VO2(B) [C2/m], +1.6% biaxial strain in the (001) plane; RPBE; magnetic moment per atom 0.33 Bohr magnetons per atom
AlNb2Mo3Co7 [#160]; DFT (PBE); magnetic moment per atom 0.14 Bohr magnetons per atom